Simulation summary

Calculations on Ti3MoWRh (space group I4/mmm) with MS2 (remark: doubtful: it includes the strain energy of another functional's geometry) yield a mixing energy relative to Ti3Mo2Rh and Ti3W2Rh in the P4/mmm structure of 1.415 meV atom⁻¹.